Calculated properties

amorphous InGaZnO4 (cooled at 270 K/ps), O atom (bonded to 1 In, 2 Ga and 1 Zn; 2.78 Å from the defect) at interstitial H (charge +1; as a hydroxyl; nearest metals Ga at 2.4 Å, Ga at 2.6 Å, In at 2.7 Å, In at 2.8 Å and Ga at 2.9 Å); LAK on r²SCAN geometries (remark: such values missed their lab check; a learned potential made the glass); NQCC C_Q for ¹⁷O 2.45 MHz
amorphous In-Ga-Zn oxide (In:Ga:Zn = 2:1:1), O atom (bonded to 3 In and 1 Zn; 2.79 Å from the defect) at interstitial H (charge -1; as a hydroxyl; nearest metals In at 2.4 Å, In at 2.6 Å, Zn at 2.6 Å, In at 2.6 Å and In at 3.3 Å); LAK on r²SCAN geometries (remark: such values missed their lab check; a learned potential made the glass; it may ionize in a larger cell; metals trap two of the electrons, and in HSE06 such forms are almost never as stable as charge +1); NQCC C_Q for ¹⁷O 3.66 MHz
non-crystalline In–Ga–Zn oxide with [In]:[Ga]:[Zn] = 3:1:1, O atom (bonded to 3 In; 2.90 Å from the defect) at interstitial H (charge +1; as a hydroxyl; nearest metals In at 2.6 Å, In at 2.7 Å, In at 2.8 Å, Ga at 2.8 Å and In at 3.0 Å); LAK on r²SCAN geometries (remark: such values missed their lab check; a learned potential made the glass); NQCC C_Q for ¹⁷O 5.02 MHz
amorphous Ga-Zn-O with Ga:Zn = 2:1, O atom (bonded to 2 Ga and 2 Zn; 3.82 Å from the defect) at interstitial H (charge -1; as a hydroxyl; nearest metals Ga at 2.4 Å, Ga at 2.4 Å, Ga at 2.5 Å, Ga at 2.5 Å and Ga at 2.6 Å); HSE06 on r²SCAN geometries (remark: such values missed their lab check; a learned potential made the glass; metals trap two of the electrons, and in HSE06 such forms are almost never as stable as charge +1); NQCC C_Q for ¹⁷O -2.97 MHz
non-crystalline In–Ga–Zn oxide with [In]:[Ga]:[Zn] = 2:1:3, O atom (bonded to 2 In and 1 Ga; 2.96 Å from the defect) at an O vacancy holding one H (charge +1; as H on metal; the missing O was bonded to 2 In, 1 Ga and 1 Zn; nearest metals In at 2.1 Å, In at 2.3 Å, Ga at 2.3 Å, Zn at 3.0 Å and Zn at 3.4 Å); r2SCAN (remark: such values missed their lab check; a learned potential made the glass); NQCC C_Q for ¹⁷O -5.11 MHz; quadrupolar asymmetry parameter η_Q 0.76